Computed values

Task: estimate the DFT-PBEsol result for CsScS₂ in P6₃/mmc, hexagonal.
Answer: volume per atom 24.8 Å³/atom

Q: What does DFT-r2SCAN give for rubidium azide (RbN₃) in P4/mmm, tetragonal?
A: The volume per atom is 19.5 Å³/atom.

Task: estimate the DFT-PBEsol result for FeMn₃PtNi₄ in Imm2, orthorhombic (remark: not the ground state).
Answer: volume per atom 11.6 Å³/atom

Task: estimate the revTPSS result for MgZr2C in P63/mmc.
Answer: volume per atom 18.9 Å³/atom

Task: estimate the HISS result for Ni₂AuAg₃ in P4/mmm, tetragonal (remark: doubtful).
Answer: volume per atom 16.1 Å³/atom

Q: What does PET-OMat-S+D3(BJ) (machine-learned potential) give for zinc tin antimonide (ZnSnSb₂) in I4̄2d, tetragonal?
A: The volume per atom is 31.4 Å³/atom.

Q: What does DFT-r2SCAN give for Cs₂AgRhF₆ in Fm3̄m, cubic?
A: The volume per atom is 17.3 Å³/atom.

Q: What does LDA+U give for Nb₄Co₄Ga₂BiSb in I4̄, tetragonal?
A: The volume per atom is 15.8 Å³/atom.

Task: estimate the rVV10 result for Zr2S3Te in P3m1.
Answer: volume per atom 25.1 Å³/atom

Q: What does DFT-HSE06 give for BaHfSe₃ in R3̄c, rhombohedral?
A: The volume per atom is 28.1 Å³/atom.

Q: What does r2SCAN+D3(BJ)-ATM give for Ca₃Ta₂O₈ in C2/m, monoclinic?
A: The volume per atom is 14.4 Å³/atom.

Task: estimate the HSE12s result for Pd₃Pt₅Ag in Imm2, orthorhombic.
Answer: volume per atom 15.2 Å³/atom